Simulation summary

Formula  Symmetry  System  Method  Strain normal to the (0001) plane [%]
hexagonal Ni3Sn  -  under biaxial strain of -0.8% in the (0001) plane  r2SCAN  0.588
CsRbTeF6  P3  under biaxial strain of -1% in the (0001) plane  r2SCAN  1.082
W3MoS2Se6  P3m1  under biaxial strain of +1.5% in the (0001) plane  r²SCAN+D3(BJ)  -0.601
In4Al2PSb5  P3m1  -1.5% biaxial strain in the (0001) plane  r2SCAN  0.746
boron monoselenide (BSe)  R-3m  under biaxial strain of -1% in the (0001) plane  r²SCAN+D3(BJ)  0.347
MgSn4Se5  R-3m  under biaxial strain of +0.5% in the (0001) plane  r2SCAN  -0.481
hafnium lead carbide (Hf2PbC)  P63/mmc  under biaxial strain of +0.75% in the (0001) plane  r2SCAN  -0.443
Ga2AlAs3  P3m1  under biaxial strain of +2.4% in the (0001) plane  HSE06  -0.870